r2SCAN+rVV10 gives cubic zinc-blende ZnS with 16.7% of the cations substituted by Ca (0 GPa, Zn<sub>40</sub>Ca<sub>8</sub>S<sub>48</sub> quasirandom supercell, single configuration) a unit-cell volume per cation site of 41.65 Å3.
r2SCAN+rVV10 predicts that Ti-alloyed polar Pca2₁ ZrO<sub>2</sub> with Ti on 12.5% of cation sites (biaxially strained (0%) (001) film, single Zr<sub>28</sub>Ti<sub>4</sub>O<sub>64</sub> SQS, coherent polarization reversal through the tetragonal structure) has a transition-state cell volume normalized per cation site of 33.47 Å3 and a calculated bandgap energy (at the transition state) of 3.5 eV.
r2SCAN+rVV10 gives sphalerite-structure GaN:(Zn,W) with 37.5 at.% Zn and 12.5 at.% W relative to all cations (0 GPa, Ga<sub>24</sub>Zn<sub>18</sub>W<sub>6</sub>N<sub>48</sub> quasirandom supercell, single configuration) a unit-cell volume per cation site of 23.78 Å3.
r2SCAN+rVV10 predicts that sphalerite-structure ZnO:(Li,Al) with 25 at.% Li and 25 at.% Al relative to all cations (0 GPa, Zn<sub>24</sub>Li<sub>12</sub>Al<sub>12</sub>O<sub>48</sub> quasirandom supercell, single configuration) has a unit-cell volume per cation site of 21.74 Å3.
r2SCAN+rVV10 gives sphalerite-structure Al<sub>0.75</sub>Sc<sub>0.25</sub>N:(Mg,Hf) with 4.17 at.% Mg and 4.17 at.% Hf relative to all cations (0 GPa, Al<sub>32</sub>Sc<sub>12</sub>Hf<sub>2</sub>Mg<sub>2</sub>N<sub>48</sub> quasirandom supercell, single configuration) a unit-cell volume per cation site of 23.19 Å3.
r2SCAN+rVV10 predicts that Mg+Sn co-substituted rocksalt GaN (cation-site fractions: 8.33% Mg, 8.33% Sn) (0 GPa, Ga<sub>40</sub>Mg<sub>4</sub>Sn<sub>4</sub>N<sub>48</sub> quasirandom supercell, single configuration) has a unit-cell volume per cation site of 19.26 Å3.
r2SCAN+rVV10 gives ZnO (wurtzite), Na content 8.33% and Ga content 8.33% of cation sites (stress-free, single Zn<sub>40</sub>Na<sub>4</sub>Ga<sub>4</sub>O<sub>48</sub> special quasirandom structure, collective polarization reversal through the hexagonal-BN-like intermediate) a transition-state cell volume normalized per cation site of 22.77 Å3, a c/a ratio at the saddle point of 1.321 and a calculated bandgap energy (at the transition state) of 1.3 eV.
r2SCAN+rVV10 predicts that rock salt ZnO with Na on 4.17% of the cation sites and B on 4.17% of the cation sites (stress-free, one quasi-random Zn44Na2B2O48 cell) has a unit-cell volume per cation site of 19.45 Å3.
r2SCAN+rVV10 gives Y,Gd-codoped polar orthorhombic (Pca2_1) ZrO<sub>2</sub> with Y on 3.12% and Gd on 3.12% of the cation sites and compensating vacancies on 1.56% of the O sites (0 GPa, Zr<sub>30</sub>YGdO<sub>63</sub> quasirandom supercell, single configuration) a unit-cell volume per cation site of 34.29 Å3 and a mean anion polar displacement (fluorite reference) of 0.270 Å.
r2SCAN+rVV10 gives polar orthorhombic Hf<sub>0.5</sub>Zr<sub>0.5</sub>O<sub>2</sub> (space group Pca2_1) with 6.25% of the cations replaced by Sc and 3.12% of the anions replaced by H (σ = 0, Hf<sub>15</sub>Zr<sub>15</sub>Sc<sub>2</sub>O<sub>62</sub>H<sub>2</sub> SQS (one configuration), homogeneous P reversal through P4_2/nmc) a transition-state cell volume normalized per cation site of 33.40 Å3 and a calculated bandgap energy (at the transition state) of 4.6 eV.
r2SCAN+rVV10 predicts that orthorhombic Hf<sub>0.5</sub>Zr<sub>0.5</sub>O<sub>2</sub> (Pbcn, nonpolar) doped with 3.12 cation% Sc and 1.56 anion% H (0 GPa, Zr<sub>16</sub>Hf<sub>15</sub>ScO<sub>63</sub>H quasirandom supercell, single configuration) has a unit-cell volume per cation site of 36.61 Å3.
r2SCAN+rVV10 predicts that antipolar orthorhombic (Pbca) HfO2 with Ca on 6.25% of the cation sites and W on 6.25% of the cation sites (stress-free, one quasi-random Hf28Ca2W2O64 cell) has a unit-cell volume per cation site of 33.00 Å3.
r2SCAN+rVV10 gives the rock-salt phase of Al<sub>0.67</sub>Sc<sub>0.33</sub>N containing 8.33 at.% Ti (cation basis) and 8.33 at.% C (anion basis) (0 GPa, Al<sub>28</sub>Sc<sub>16</sub>Ti<sub>4</sub>C<sub>4</sub>N<sub>44</sub> quasirandom supercell, single configuration) a unit-cell volume per cation site of 19.10 Å3.
r2SCAN+rVV10 gives Be+Ge co-substituted rocksalt AlN (cation-site fractions: 12.5% Be, 12.5% Ge) (0 GPa, Al<sub>36</sub>Be<sub>6</sub>Ge<sub>6</sub>N<sub>48</sub> quasirandom supercell, single configuration) a unit-cell volume per cation site of 16.45 Å3.
r2SCAN+rVV10 gives orthorhombic Hf<sub>0.5</sub>Zr<sub>0.5</sub>O<sub>2</sub> (Pbcn, nonpolar) doped with 3.12 cation% La and 1.56 anion% H (0 GPa, Zr<sub>16</sub>Hf<sub>15</sub>LaO<sub>63</sub>H quasirandom supercell, single configuration) a unit-cell volume per cation site of 36.73 Å3.
r2SCAN+rVV10 predicts that Sn-alloyed polar Pca2₁ ZrO<sub>2</sub> with Sn on 6.25% of cation sites (biaxially strained (+2%) (001) film, single Zr<sub>30</sub>Sn<sub>2</sub>O<sub>64</sub> SQS, coherent polarization reversal through the tetragonal structure) (remark: the band's highest image may be no saddle; the tetragonal structure is no minimum here, so the path may pass by others) has a transition-state cell volume normalized per cation site of 34.99 Å3 and a calculated bandgap energy (at the transition state) of 4.5 eV.
r2SCAN+rVV10 gives Ba- and W-codoped o-ZrO<sub>2</sub> (Pca2₁), Ba at 3.12% and W at 3.12% of the cation sublattice (zero external stress, single Zr<sub>30</sub>BaWO<sub>64</sub> SQS cell, concerted ferroelectric switching by O migration across the cation layers via Pbcm) a transition-state cell volume normalized per cation site of 33.64 Å3 and a calculated bandgap energy (at the transition state) of 2.6 eV.
r2SCAN+rVV10 predicts that Y,Ta co-doped antipolar orthorhombic Pbca HfO<sub>2</sub> with 6.25% Y and 6.25% Ta on the cation sites (in-plane cell vectors of the polar phase's (001) plane scaled by +2% biaxial strain, own orientation of lowest energy, one special quasi-random Hf<sub>28</sub>Y<sub>2</sub>Ta<sub>2</sub>O<sub>64</sub> cell) has a unit-cell volume per cation site of 33.77 Å3 and a mean in-plane stress (tensile positive) of 7.9 GPa.
r2SCAN+rVV10 gives the nonpolar orthorhombic Pbcn polymorph of Hf<sub>0.5</sub>Zr<sub>0.5</sub>O<sub>2</sub> at cation fractions of 6.25% Sc and 3.12% W (0 GPa, Zr<sub>15</sub>Hf<sub>14</sub>Sc<sub>2</sub>WO<sub>64</sub> quasirandom supercell, single configuration) a unit-cell volume per cation site of 36.50 Å3.
r2SCAN+rVV10 predicts that Na+Al co-substituted rocksalt ZnO (cation-site fractions: 4.17% Na, 4.17% Al) (0 GPa, Zn<sub>44</sub>Na<sub>2</sub>Al<sub>2</sub>O<sub>48</sub> quasirandom supercell, single configuration) has a unit-cell volume per cation site of 19.23 Å3.
r2SCAN+rVV10 predicts that Hf<sub>0.5</sub>Zr<sub>0.5</sub>O<sub>2</sub> in the tetragonal P42/nmc phase with 12.5% titanium substitution on the cation sublattice (in-plane cell vectors of the polar phase's (001) plane scaled by -2% biaxial strain, own orientation of lowest energy, one special quasi-random Hf<sub>14</sub>Zr<sub>14</sub>Ti<sub>4</sub>O<sub>64</sub> cell) (remark: the tetragonal cell is distorted, and is tetragonal only on average) has a unit-cell volume per cation site of 33.11 Å3 and a mean in-plane stress (tensile positive) of -4.2 GPa.
r2SCAN+rVV10 predicts that AlN (wurtzite), Mg content 16.7% and Hf content 16.7% of cation sites (film orientation (0001), biaxial strain -3%, one Al<sub>32</sub>Mg<sub>8</sub>Hf<sub>8</sub>N<sub>48</sub> SQS, switching path: uniform, via layered hexagonal) has a transition-state cell volume normalized per cation site of 20.09 Å3, a c/a ratio at the saddle point of 1.500 and a calculated bandgap energy (at the transition state) of 1.5 eV.